First-principles data

| Crystal | Method | Remark | Result |
|---|---|---|---|
| C diffusion along the Σ11 (332)[1-10] symmetric tilt grain boundary in bcc Mo | DFT-PBEsol | the same calculation in r2SCAN missed its lab check | activation energy including any defect formation (along [1-10]) 2.25 eV; activation energy including any defect formation (along [11-3]) 1.27 eV; activation energy in the easiest direction minus the bulk's -0.06 eV; activation energy in the easiest direction minus the bulk's, plus the segregation energy -2.22 eV |
| W diffusion in bulk hcp Ru | DFT-PBEsol | the same calculation in r2SCAN missed its lab check | activation energy including any defect formation 5.56 eV |
| Ta diffusion along the Σ5 (210)[001] symmetric tilt grain boundary in fcc Cu | DFT (r2SCAN) | this method missed its lab check; may depend on the cell's width | activation energy including any defect formation (along [001]) 1.19 eV; activation energy in the easiest direction minus the bulk's -0.70 eV; activation energy in the easiest direction minus the bulk's, plus the segregation energy -1.25 eV |